Calculated properties

crystal; symmetry; case; method; work function [eV]
AuCu₂Sn₃(112̄0) slab; R3̄; 7.3 Å film; PBEsol; 4.29
SrGa₅(112̄0) slab; P6/mmm; 9.1 Å film; HSEsol; 3.45